Simulation summary

r²SCAN gives a Zn atom (neighbours O at 1.86, 1.88 and 1.91 Å; nearest metal Ga at 3.06 Å; 4.64 Å from the defect) at an O vacancy holding two H (charge +1; as H2; the missing O was bonded to 1 Ga and 2 Zn; nearest metals Ga at 1.8 Å, Zn at 2.6 Å, Zn at 2.8 Å, In at 3.1 Å and Ga at 3.7 Å) in a-InGaZnO4 (low density, 4.75 g/cc) (remark: not checked against measurements; a learned potential made the glass; the structure isn't a minimum in HSE06; the isotropic part lacks core polarization; this form is never the stable one in HSE06) a Fermi contact term a_iso for ⁶⁷Zn of 20.1 MHz, a principal ⁶⁷Zn HFCC (smallest in magnitude) of 19.2 MHz, a principal value of A(⁶⁷Zn) with the second-largest magnitude of 20.0 MHz and a ⁶⁷Zn HFC tensor principal value of greatest magnitude of 21.3 MHz.
r²SCAN+rVV10 gives Pd(acac)2 adsorbed on α-cristobalite SiO2(101) with 4.9 single silanols per nm² (non-dissociative adsorption, θ = 0.61 nm⁻²) a deformation energy of the surface of 0.40 eV, a molecular deformation energy on adsorption of 0.10 eV, an adsorbate-slab interaction energy, excluding deformation energies of -2.04 eV and a nonlocal vdW term of the adsorption energy of -0.66 eV.